Q: What does SevenNet-0 (machine-learned potential) give for Sc2InGaO6 [P1] (P1 order with 57% unlike pairs) (remark: doubtful: the cells may differ in a second way, such as a distortion that only some of them made, so their differences needn't come from the stated change)?
A: The energy difference ΔE with respect to the Cm arrangement having 29% dissimilar-atom pairs is -12.90 meV atom⁻¹.